Computed values

At the PET-OMat-S (machine-learned potential) level, Mg2PbSiP4 (I-4) shows an elastic constant C44 of 40.95 GPa, a ν (Hill average) of 0.289, a polycrystalline longitudinal sound velocity of 5.235 km s⁻¹, a polycrystalline shear wave velocity of 2.850 km s⁻¹ and a Debye temperature from elastic constants of 328.0 K. According to SevenNet-0 (machine-learned potential), tetragonal Re2NbTa3 (P4/mmm) has an elastic constant C44 of 39.26 GPa, a ν (Hill average) of 0.433, a polycrystalline longitudinal sound velocity of 4.136 km s⁻¹, a polycrystalline shear wave velocity of 1.423 km s⁻¹ and a Debye temperature from elastic constants of 186.8 K. According to PET-OMat-S (machine-learned potential), hexagonal V4GePN2 (P-6m2) has an elastic constant C44 of 122.6 GPa, a ν (Hill average) of 0.281, a polycrystalline longitudinal sound velocity of 7.206 km s⁻¹, a polycrystalline shear wave velocity of 3.974 km s⁻¹ and a Debye temperature from elastic constants of 585.2 K. At the PET-OMat-S (machine-learned potential) level, tetragonal InNi6W (P4/mmm) shows an elastic constant C44 of 93.90 GPa, a ν (Hill average) of 0.318, a polycrystalline longitudinal sound velocity of 5.155 km s⁻¹, a polycrystalline shear wave velocity of 2.661 km s⁻¹ and a Debye temperature from elastic constants of 382.8 K.